Simulation summary

IrPTe [P2<sub>1</sub>3] | DFT-r2SCAN | Te 5p orbital occupancy per atom 3.9 | normalized first moment of the occupied Te 5p projected density of states about the VBM -3.94 eV
Ca<sub>3</sub>Pd<sub>7</sub>Au<sub>2</sub> [R-3m] | DFT-r2SCAN | Pd 4d orbital occupancy per atom 9.5 | occupied Pd 4d band centre relative to E<sub>F</sub> -2.56 eV | Au 5d orbital occupancy per atom 9.8 | occupied Au 5d band centre relative to E<sub>F</sub> -4.36 eV